DFT results

At the LDA level, a Mg-for-In substitution (site 3 of 4) in In₄O₁₂Sn₃ (P1) (substituted fraction x = 1/8) (remark: doubtful: it includes the strain energy of another functional's geometry) shows a substitution energy E_sub of 0.08 eV. At the PBEsol level, AlAu₂Ba₆ (Fmmm) shows a compression modulus of 18 GPa. According to r2SCAN, a Re-for-W substitution in delta-NW (substituted fraction x = 1/18) has a cell length a of 2.840 angstrom, a unit-cell edge length c of 2.945 angstrom, an average distance from the dopant site to its 6 nearest neighbors of 2.376 angstrom and a change in average atomic volume of 1.087 %. At the r2SCAN level, Mo substituting for Fe (next to 3 Co and 9 Ni) in Fe4Co3Ni9 (R-3m) (25% Mo) shows a density of electronic states g(E) within roughly 0.4 eV on either side of the Fermi level of 0.648 states/eV per atom, a spin polarization ratio near the Fermi energy of -30.90 %, a total spin moment per cell of 18.32 μB and a maximum site-projected spin moment of 3.287 μB. At the PBEsol level, Ga₂S₄Sr (I422) shows a Debye temperature from elastic wave velocities of 298.0 K. According to LDA, Ca₄PbTe₅(001) (I4/mmm) (d_slab = 15.8 Å) has a calculated band-gap energy of 1.23 eV. At the HSE06 level, Fr₂NbRbTe₄(100) (I4̄2m) (d_slab = 18.4 Å) (remark: doubtful: the cells may differ in a second way, such as a distortion that only some of them made, so their differences needn't come from the stated change) shows an avg. NN distance rNN of 3.071 angstrom and a slab thickness d between the centres of the outermost atoms of 17.52 angstrom. At the HSE06 level, Y2Cr3FeCo2C2 (Fmmm) (remark: not the ground state; doubtful: the cell isn't fully relaxed) shows a magnetization M of 1.41 μB/atom.